DFT results

At the r2SCAN+SOC level, an Au$_\text{Pt}$ center in Zr$_2$PtSi$_2$ in P4/mbm (substitution level 1/6) shows a substitution energy E$_{sub}$ of 1.5 eV.
According to DFT (PBEsol), a Lu$_\text{Ti}$ center in Ti$_2$Rh in I4/mmm (substitution level 1/18) has a substitution energy E$_{sub}$ of 1.1 eV.
At the rVV10 level, an Au$_\text{Ta}$ center (site 1 of 2) in TaSe$_3$ in P2$_1$/m (substitution level 1/12) shows a substitution energy E$_{sub}$ of 4.2 eV.
According to PET-OMat-S (machine-learned potential), a Pt$_\text{Co}$ center in CoSn$_2$ in I4/mcm (substitution level 1/8) has a substitution energy E$_{sub}$ of -0.9 eV.
According to DFT (PBEsol), Cl substituting for Br (4-fold site) in TlSnBr3 in Cmcm (1 in 18) has a substitution energy E$_{sub}$ of -0.2 eV.
According to DFT (r2SCAN), a Pb$_\text{Ta}$ center in HfZrTaSi$_6$ in P2 (substitution level 1/4) has a substitution energy E$_{sub}$ of 4.8 eV.
According to DFT (PBEsol), La substituting for Ca in CaAl4 in I4/mmm (1 in 9) has a substitution energy E$_{sub}$ of -0.8 eV.
According to SevenNet-0 (machine-learned potential), an As$_\text{Co}$ center in Heusler FeCo$_2$Ge in Fm-3m (substitution level 1/16) has a substitution energy E$_{sub}$ of 2.4 eV.
According to MACE-MPA-0 (machine-learned potential), a Cd$_\text{Cu}$ center (site 2 of 4) in Cu$_3$In$_2$GaSe$_6$ in C2 (substitution level 1/6) has a substitution energy E$_{sub}$ of -0.2 eV.
According to SevenNet-0 (machine-learned potential), a Cd$_\text{Al}$ center (site 2 of 2) in InAl$_2$B$_2$As$_5$ in Cm (substitution level 1/6) has a substitution energy E$_{sub}$ of 1.0 eV.
According to DFT (PBEsol), a Pb$_\text{Nb}$ center in HfNb$_2$Mo in P4/mmm (substitution level 1/16) has a substitution energy E$_{sub}$ of 0.7 eV.
At the DFT (r2SCAN) level, a F$_\text{O}$ center (next to 1 Hf and 2 Ti) in HfTi$_2$GeO$_8$ in Immm (substitution level 1/32) shows a substitution energy E$_{sub}$ of -0.5 eV.